Calculated properties

## As solute atom at the [0001]-tilt Σ7 (213̄0) symmetric GB in hexagonal close-packed Ru, substitutional at the most open Ru site, one solute per 0.61 nm²
DFT-r2SCAN results
remark: this method missed its lab check
energy change on moving the solute from a substitutional site in bulk Ru to the segregation site: -0.88 eV